According to DFT-r2SCAN, SrAlO(BO3) (space group Pccn) has a C44 of 14.5 GPa, a C55 of 38.5 GPa and a C66 of 23.0 GPa. According to DFT-r2SCAN, CuVF6 (space group P-1) has a C44 of 34.3 GPa, a C55 of 51.7 GPa, a C66 of 32.2 GPa, a C14 of -17.9 GPa, a C15 of -3.8 GPa and a C16 of -4.1 GPa.